Simulation summary

Q: What does r2SCAN molecular dynamics give for one impact of a neutral 35 eV Ar atom on reconstructed amorphous Al2O3 with F (θ = 0°, impact point 0.1 Å from the uppermost Al atom, impact parameter 0.84 Å to an F at +1.3 Å and 0.10 Å to an Al at 0 Å relative to the top, T_s = 0 K, depth positive below the highest host atom, negative above) (remark: one trajectory, not a mean; a learned potential made the glass)?
A: The potential energy change ΔV at 182.6 fs along the trajectory is 16.77 eV and the potential energy change ΔV at 266.6 fs along the trajectory is 12.79 eV.

Task: estimate the r2SCAN molecular dynamics result for the recoil ejection of Cl from the surface of p(2×2)-reconstructed Si(100) slab (initially adsorbate-free, tilted dimers) with Cl added at a surface density of 8.5 nm⁻² (outermost Cl atom with 1 Cl-Si bond to the surface, 4.509 eV recoil along the outward surface normal, 1.18 nm² cell, 0 K, single trajectory) (remark: may be off, as the trajectory didn't conserve energy well).
Answer: potential energy change ΔV at 306.46 fs along the trajectory 3.13 eV

Q: What does r2SCAN molecular dynamics give for the recoil ejection of Hf from the surface of amorphous HfO2 after 0.8 per nm² O-to-2 Cl replacements on the bare surface (out-of-plane outward kick to Hf, recoil energy 18.69 eV, surface bonds 5 Hf-O and 1 Hf-Cl, 1.50 Å below the highest atom, 1.19 nm² cell, T 0 K, one MD run) (remark: a learned potential made the glass)?
A: The potential energy change ΔV at 113.92 fs along the trajectory is 11.39 eV, the potential energy change ΔV at 150.38 fs along the trajectory is 13.14 eV, the potential energy change ΔV at 183.37 fs along the trajectory is 13.81 eV, the potential energy change ΔV at 226.39 fs along the trajectory is 13.52 eV and the potential energy change ΔV at 286.26 fs along the trajectory is 14.72 eV.

Q: What does r2SCAN molecular dynamics give for the recoil ejection of MoCl from the surface of monolayer of MoS2 with S replaced by Cl at 2.9 per nm² (14.76 eV recoil along the outward surface normal applied to MoCl as a unit, bridging ligands included, 4 Mo-S, 1 Mo-Cl and 2 Cl-Mo surface bonds, Mo 1.90 Å beneath the topmost atom, 1.40 nm² supercell, T = 0 K, single MD trajectory)?
A: The potential energy change ΔV at 125.67 fs along the trajectory is 8.69 eV, the potential energy change ΔV at 151.87 fs along the trajectory is 8.91 eV, the potential energy change ΔV at 183.35 fs along the trajectory is 9.17 eV, the potential energy change ΔV at 230.36 fs along the trajectory is 10.15 eV, the potential energy change ΔV at 287.92 fs along the trajectory is 10.56 eV and the potential energy change ΔV at 351.61 fs along the trajectory is 10.52 eV.

Q: What does r2SCAN molecular dynamics give for the recoil ejection of RuH from the surface of Ru(0001), with a full layer of H in fcc hollows (kick along the outward normal to the group RuH as a whole with ligands that it shared with its neighbours, which has 9 Ru-Ru, 2 Ru-H and 2 H-Ru bonds to the surface and whose Ru lies 1.04 Å below the highest atom, 1.01 nm² cell at 0 K, one trajectory after a recoil of 8.631 eV)?
A: The potential energy change ΔV at 13.99 fs along the trajectory is 1.03 eV, the potential energy change ΔV at 27.19 fs along the trajectory is 2.16 eV, the potential energy change ΔV at 42.59 fs along the trajectory is 3.30 eV, the potential energy change ΔV at 59.77 fs along the trajectory is 4.46 eV, the potential energy change ΔV at 79.57 fs along the trajectory is 5.90 eV and the potential energy change ΔV at 105.97 fs along the trajectory is 7.11 eV.

Task: estimate the r2SCAN molecular dynamics result for the recoil ejection of H from the surface of β-Si3N4(0001) with Si–H and NH densities of 6.0 and 6.0 nm⁻² (1.50 nm² slab at 0 K, H launched at 5.23 eV along the outward normal from 0.37 Å below the top atom, 1 bond to substrate N, single run).
Answer: potential energy change ΔV at 1.84 fs along the trajectory 2.08 eV, potential energy change ΔV at 4.6 fs along the trajectory 4.14 eV, potential energy change ΔV at 10.62 fs along the trajectory 4.80 eV, potential energy change ΔV at 18.39 fs along the trajectory 4.84 eV, potential energy change ΔV at 26.32 fs along the trajectory 4.86 eV and potential energy change ΔV at 34.43 fs along the trajectory 4.87 eV

Q: What does r2SCAN molecular dynamics give for one impact of a neutral 25 eV H atom on a-SiO2 with 1.4 free OH/nm² (incidence ⊥ surface, O 0.34 Å off the incident axis at depth 0.6 Å, Si 1.46 Å off it at depth 1.2 Å, slab T = 0 K, depth from the top host atom (+ below, − above)) (remark: one trajectory, not a mean; a learned potential made the glass)?
A: The potential energy change ΔV at 88.9 fs along the trajectory is 2.23 eV.

Task: estimate the r2SCAN molecular dynamics result for the recoil ejection of AlBr from the surface of initially clean Al(110) with 6.7 Br atoms added per nm² (outward normal recoil on the AlBr moiety as a whole, bridging ligands shared with neighbours included, surface coordination 7 Al-Al/1 Al-Br/1 Br-Al, Al 2.24 Å down from the highest atom, 0.90 nm² surface cell, 0 K, 3.651 eV, one trajectory).
Answer: potential energy change ΔV at 22.71 fs along the trajectory 0.68 eV, potential energy change ΔV at 46.06 fs along the trajectory 1.07 eV, potential energy change ΔV at 71.76 fs along the trajectory 1.31 eV, potential energy change ΔV at 102.48 fs along the trajectory 1.50 eV, potential energy change ΔV at 129.75 fs along the trajectory 1.73 eV and potential energy change ΔV at 160.92 fs along the trajectory 1.85 eV

Task: estimate the r2SCAN molecular dynamics result for one impact of a neutral 35 eV Ar atom on chlorine-terminated Si0.5Ge0.5 (100) in the 2×1 reconstruction with singly capped dimer atoms (impact along the surface normal, aimed at 0.1 Å from the centre of the broadest gap between the top-lying atoms, b = 1.85 Å relative to Ge 1.2 Å below the top and b = 0.23 Å relative to Ge 2.5 Å below the top, slab at 0 K, depths from the host's highest atom, sign negative above it) (remark: one trajectory, not a mean).
Answer: potential energy change ΔV at 234.2 fs along the trajectory 12.51 eV, potential energy change ΔV at 276.2 fs along the trajectory 10.94 eV and potential energy change ΔV at 360.2 fs along the trajectory 10.05 eV

Task: estimate the r2SCAN molecular dynamics result for one impact of a neutral 15 eV Ar atom on (100) face of TiN with no adsorbed species (normally incident on a substrate at 0 K, aimed 0.1 Å off the center of the widest hollow among the outermost atoms, along a line 1.40 and 1.58 Å from two top-layer nitrogen atoms, depths from the outermost substrate atom, negative on the vacuum side) (remark: one trajectory, not a mean).
Answer: potential energy change ΔV at 186.8 fs along the trajectory 4.83 eV

Task: estimate the r2SCAN molecular dynamics result for the recoil ejection of F from the surface of p(2×2)-reconstructed Ge(100) slab (initially adsorbate-free, tilted dimers) with F added at a surface density of 3.1 nm⁻² (outermost F atom with 1 F-Ge bond to the surface, 5.156 eV recoil along the outward surface normal, 1.28 nm² cell, 0 K, single trajectory).
Answer: potential energy change ΔV at 7.82 fs along the trajectory 1.36 eV, potential energy change ΔV at 17.45 fs along the trajectory 2.78 eV, potential energy change ΔV at 29.91 fs along the trajectory 3.61 eV, potential energy change ΔV at 42.61 fs along the trajectory 3.99 eV and potential energy change ΔV at 60.23 fs along the trajectory 4.23 eV

Q: What does r2SCAN molecular dynamics give for the recoil ejection of OH from the surface of monoclinic ZrO2(001) hydroxylated with 7.5 bridging OH/nm² (COM kick to OH along the outward normal, E_recoil = 7.275 eV, 2 O-Zr bonds to slab, group's O at depth 0.48 Å from topmost atom, A_cell = 1.07 nm², T = 0 K, one run)?
A: The potential energy change ΔV at 6.06 fs along the trajectory is 0.98 eV, the potential energy change ΔV at 12.74 fs along the trajectory is 2.43 eV, the potential energy change ΔV at 20.37 fs along the trajectory is 3.51 eV, the potential energy change ΔV at 27.59 fs along the trajectory is 4.23 eV, the potential energy change ΔV at 38.09 fs along the trajectory is 4.91 eV and the potential energy change ΔV at 49.99 fs along the trajectory is 5.27 eV.